formula, system, method, remark, "EB(Ga 2p) − ⟨EB(Ga 2p, defect-free film)⟩ [eV]"
amorphous InGaZnO₄ (a-InGaZnO₄), "Ga atom (neighbours O at 1.88, 1.90 and 1.90 Å; H at 1.53 Å; nearest metal Ga at 3.20 Å; 1.53 Å from the defect) at an O vacancy holding one H (charge -1; as H on metal; the missing O was bonded to 1 In, 1 Ga and 1 Zn; nearest metals In at 1.9 Å, Ga at 2.1 Å, Zn at 2.1 Å, Ga at 2.8 Å and Ga at 3.2 Å)", LAK ΔSCF on r2SCAN geometries, "not checked against measurements; a learned potential made the glass; it may ionize in a larger cell; metals trap two of the electrons, and in HSE06 such forms are almost never as stable as charge +1; without the cell's charged background, about 0.2 eV higher per unit of positive charge", -0.01